compound  symmetry  system  method  remark  result
monoclinic Sr₃CaAg₆In₂  Pm, monoclinic  -  PET-OMat-S (machine-learned potential)  -  polycrystalline shear wave velocity 1.450 km s⁻¹; θD from the mean sound velocity 162.4 K
trigonal AlGa₃P₃Sb  P3m1, trigonal  -  PET-MAD-S 1.6 (machine-learned potential)  without LO-TO splitting  maximum zone-center phonon frequency (no LO-TO splitting) 443 1/cm
rhombohedral CaSb₂SnO₆  R3, rhombohedral  shear strain of +2.25% between the [11̄00] and [0001] directions  WC  -  calculated band gap 3.08 eV
orthorhombic CsRbPdCl₄  Pmmm, orthorhombic  -  WC  without LO-TO splitting  maximum zone-center phonon frequency (no LO-TO splitting) 327 1/cm
Al2Cl2IBr3  P1  -  MACE-MPA-0+D3(BJ) (machine-learned potential)  -  heat of formation -1.43 eV per atom
orthorhombic Mo₂Al  Cmcm, orthorhombic  -  SCAN+rVV10  -  V/N 15.3 Å³ per atom
tetragonal TaV₂Mo₅  I4/mmm, tetragonal  -  PET-OMAD-S (machine-learned potential)  -  heat of formation -0.11 eV per atom
tetragonal TaMo₄  I4/m, tetragonal  biaxial ε∥ = +3.6%, (001) plane  HSEsol  -  DOS within ~0.2 eV of EF 0.408 states/eV per atom; ΔE vs. the undeformed cell 68.77 meV/atom; avg. in-plane stress (+ = tension) 18.40 GPa